Formula, Case, Functional, Remark, Average metal–oxygen bond distance for surface O bonded to 2 cations [Å], Average Bader charge on surface O atoms bonded to 2 cations [e], Average metal–oxygen bond distance for surface O bonded to 3 cations [Å], Average Bader charge on surface O atoms bonded to 3 cations [e]
free-standing (101) slab of nonpolar orthorhombic (Pbcn) HfO2 with 12 cation layers, "indices based on a 4.9 × 5.7 × 5.2 Å unit cell, bare surfaces", r2SCAN+rVV10, not checked against measurements, 2.01, -1.26, 2.12, -1.32